Simulation summary

We ran r2SCAN+rVV10 on Hf$_{3}$Se$_{4}$ (space group #58) and found that its density is 9.32 g/cc, its energy relative to competing phases is 58 meV/atom, its cohesive energy of the solid is 5.80 eV per atom and its DOS at the Fermi level is 0.37 per eV per atom.